Computed values

| crystal | symmetry | theory | remark | CBM effective mass [m0] |
|---|---|---|---|---|
| PbGeTi2O6 | P4/mmm, no. 123 | DFT (LDA) | doubtful | 0.61 |